cubic V$_{2}$MoRu (Fm$\bar{3}$m, no. 225), neutral Mo vacancy, 32 atoms/cell
functional: DFT (LDA)
density of states within about 0.4 eV of the Fermi level: 0.696 states/eV per atom

InSbSe3, sheet
functional: DFT-r2SCAN
density of states within about 0.4 eV of the Fermi level: 0.175 states/eV per atom

monoclinic NiCu$_{2}$Au (P2/m, no. 10), Li at the Au position, 25% Li doping
functional: DFT-PBEsol
density of states within about 0.4 eV of the Fermi level: 0.593 states/eV per atom

rhombohedral TiHfCN (R3m, no. 160), Zr at the Hf position (next to 6 N), 25% Zr doping
functional: DFT (LDA)
density of states within about 0.4 eV of the Fermi level: 0.281 states/eV per atom

Hf2CN (R-3m)
functional: rSCAN
density of states within about 0.4 eV of the Fermi level: 0.206 states/eV per atom

orthorhombic ZrRuP (Pnma, no. 62), As at the P position, 12.5% As doping
functional: DFT-r2SCAN
density of states within about 0.4 eV of the Fermi level: 0.518 states/eV per atom

TaMoS3Se (P3m1), neutral Mo vacancy, 24-atom cell
functional: optB88-vdW
remark: doubtful
density of states within about 0.4 eV of the Fermi level: 0.690 states/eV per atom

famatinite (Cu$_{3}$SbS$_{4}$), Sn at the Sb position, 1 in every 4 substituted
functional: DFT-PBEsol
density of states within about 0.4 eV of the Fermi level: 0.339 states/eV per atom

C15 Laves phase BaPd$_{2}$ (Fd$\bar{3}$m, no. 227), Au at the Pd position, 1 in every 16 substituted
functional: DFT-PBEsol
remark: doubtful
density of states within about 0.4 eV of the Fermi level: 0.335 states/eV per atom

orthorhombic Ir$_{4}$GeSi$_{3}$ (Pmc2$_{1}$, no. 26), As at the Si position (site 2 of 3), 16.7% As doping
functional: TPSS
density of states within about 0.4 eV of the Fermi level: 0.391 states/eV per atom

hexagonal Na$_{2}$NBr (P$\bar{6}$m2, no. 187)
functional: revTPSS
density of states within about 0.4 eV of the Fermi level: 0.322 states/eV per atom

monoclinic TiSnS$_{4}$ (C2/m, no. 12)
functional: rev-vdW-DF2
density of states within about 0.4 eV of the Fermi level: 0.239 states/eV per atom